Calculated properties

Task: estimate the DFT (PBEsol) result for ScAg4 (space group I4/m) (on the lattice of ScCd4).
Answer: average nearest-neighbor distance 2.994 angstrom and mean bond length between the Ag site and its 12 nearest neighbours 3.087 angstrom

Q: What does DFT (r2SCAN) give for Ti2CGe MAX phase (space group P63/mmc) (+3% uniaxial strain along [0001], other dimensions held)?
A: The average nearest-neighbor distance is 2.299 angstrom, the min. C–1NN distance is 2.134 angstrom and the longest C bond length in the first coordination shell is 2.134 angstrom.

Task: estimate the DFT (PBEsol) result for CN4Si2 (space group P2_1/m, #11) (under uniaxial strain of +2% in the [010] direction, other dimensions fixed).
Answer: average nearest-neighbor distance 1.585 angstrom, min. Si–1NN distance 1.717 angstrom and longest Si bond length in the first coordination shell 1.760 angstrom

Q: What does DFT (PBE) give for a sheet of GeBiSbS4?
A: The average nearest-neighbor distance is 2.554 angstrom, the vertical distance between the top and bottom atoms is 9.775 angstrom, the a is 3.938 angstrom, the cell length b is 7.169 angstrom and the mean first-shell distance at the S site is 2.849 angstrom.

Task: estimate the DFT (PBEsol) result for LaScO3 (lanthanum scandium oxide) (space group P3m1, #156) (in the unit cell of LaYO3).
Answer: average nearest-neighbor distance 2.197 angstrom and mean bond length between the Sc site and its 4 nearest neighbours 2.130 angstrom

Task: estimate the DFT (PBE) result for an atomically thin sheet of ZrS2 (zirconium sulfide) (in the unit cell of SnS2).
Answer: average nearest-neighbor distance 2.577 angstrom, vertical distance between the top and bottom atoms 2.885 angstrom and mean bond length between the Zr site and its 6 nearest neighbours 2.577 angstrom

Task: estimate the DFT (PBEsol) result for SrTaTe3 (strontium tantalum telluride) (space group P6_3/mmc, #194) (in the unit cell of BaTaTe3).
Answer: average nearest-neighbor distance 2.984 angstrom and mean bond length between the Sr site and its 12 nearest neighbours 3.761 angstrom

Task: estimate the DFT (r2SCAN) result for Ca7La (space group P-6m2) (-3% biaxial strain in the (0001) plane, other dimensions held).
Answer: average nearest-neighbor distance 3.785 angstrom, min. La–1NN distance 3.803 angstrom and longest La bond length in the first coordination shell 3.867 angstrom

Task: estimate the DFT (PBE) result for Ba2CaHf3O9 (barium calcium hafnium oxide) (space group Amm2, #38) (under uniaxial strain of +2.4% in the [100] direction, other dimensions fixed).
Answer: average nearest-neighbor distance 2.213 angstrom, min. Ba–1NN distance 2.885 angstrom and longest Ba bond length in the first coordination shell 3.706 angstrom

Q: What does DFT (PBEsol) give for δ′-NNb (space group P6_3/mmc, #194) (biaxially strained by -3% in the (10-10) plane, cell otherwise fixed)?
A: The average nearest-neighbor distance is 2.142 angstrom, the min. N–1NN distance is 2.142 angstrom and the longest N bond length in the first coordination shell is 2.158 angstrom.

Q: What does DFT (PBE) give for ScInN2 (space group Cm) (+1.2% shear strain between [001] and [010])?
A: The average nearest-neighbor distance is 2.128 angstrom, the min. N–1NN distance is 2.105 angstrom and the longest N bond length in the first coordination shell is 2.205 angstrom.

Q: What does DFT (PBE) give for InAlBi2 intermetallic (space group P-4m2, #115) (biaxially strained by +2.4% in the (001) plane, cell otherwise fixed)?
A: The average nearest-neighbor distance is 2.890 angstrom, the min. Bi–1NN distance is 2.858 angstrom and the longest Bi bond length in the first coordination shell is 2.988 angstrom.